First-principles data

BaHfSe₃ (R3̄c), at the lattice parameters of BaHfS₃ / r2SCAN+SOC / calculated smallest direct gap 0.703 eV
BeHg₂Te₄Zn (R3m), +2.4% isotropic strain within the (101̄0) plane / HSE06 / calculated smallest direct gap 0.577 eV / strain energy Es 8.794 meV/atom / average in-plane normal stress (+ tensile, − compressive) 1.901 GPa
Cd₂HgS₃ (P6₃mc) / LDA / calculated smallest direct gap 0.227 eV
AlMnSn (I4mm) / HSE06 / calculated smallest direct gap 2.020 eV / harmonic mean of the directional hole effective masses 1.264 m_e / VRH shear modulus G 96.99 GPa / isotropic Young's modulus in the Voigt–Reuss–Hill (VRH) scheme 237.3 GPa / elastic tensor component C11 253.1 GPa / elastic tensor component C12 79.79 GPa